Calculated properties

Within HSE, Cd1 Cu1 Ga1 S3 in Cc (carriers: holes) is found to have a hole mass m_h along the lowest-mass direction with the HSE06 hybrid functional of 0.37 m₀, a HSE06 hole effective mass along the heaviest direction of 3.29 m₀, an assured hole density-of-states effective mass (HSE06) of 1.27 m₀, a hole Fermi surface complexity factor (HSE06) of 1.8, an assured p-type complexity factor at the HSE06 level of 1.8 and a HSE06 minimum direct VB1–VB2 splitting near the VBM of 0.17 eV.
Within HSE, Cs1 Cu1 Nd2 S4 in Cmcm (carriers: holes) (remark: without spin-orbit coupling) is found to have a hole mass m_h along the lowest-mass direction with the HSE06 hybrid functional of 1.20 m₀, a HSE06 hole effective mass along the heaviest direction of 5.25 m₀, an assured hole density-of-states effective mass (HSE06) of 3.16 m₀, a hole Fermi surface complexity factor (HSE06) of 1.9, an assured p-type complexity factor at the HSE06 level of 1.9 and a HSE06 minimum direct VB1–VB2 splitting near the VBM of 0.00 eV.
Within HSE, ilmenite-type TiSnO3 in R-3 (carriers: holes) is found to have a hole mass m_h along the lowest-mass direction with the HSE06 hybrid functional of 0.38 m₀, a HSE06 hole effective mass along the heaviest direction of 0.62 m₀, an assured hole density-of-states effective mass (HSE06) of 0.43 m₀, a hole Fermi surface complexity factor (HSE06) of 1.0, an assured p-type complexity factor at the HSE06 level of 1.0 and a HSE06 minimum direct VB1–VB2 splitting near the VBM of 2.91 eV.
Mg1 O5 Sn2 in Cmcm (carriers: holes) was studied in HSE, where its hole mass m_h along the lowest-mass direction with the HSE06 hybrid functional equals 0.63 m₀, its HSE06 hole effective mass along the heaviest direction equals 14.77 m₀, its assured hole density-of-states effective mass (HSE06) equals 3.73 m₀, its hole Fermi surface complexity factor (HSE06) equals 4.4, its assured p-type complexity factor at the HSE06 level equals 4.2 and its HSE06 minimum direct VB1–VB2 splitting near the VBM equals 0.19 eV.